Computed values

According to RS-DDH, Mg2Zn6S5Se3 [P3m1] has a theoretical band gap of 3.12 eV.
At the optB88-vdW level, MgYNi2P2 [P-3m1] shows a theoretical band gap of 0.00 eV.
According to LDA, CuPt-ordered Ga2AsSb [R3m] (+3% biaxial strain in the (0001) plane, other dimensions held) has a theoretical band gap of 0.00 eV. In the lab, unstrained GaAs0.5Sb0.5 (alloy, F-43m) shows a band gap of 0.81 eV.
At the LDA level, SiGe3S4 [Cm] (remark: doubtful: the cell's symmetry or starting geometry may have kept it from a lower structure) shows a theoretical band gap of 0.00 eV.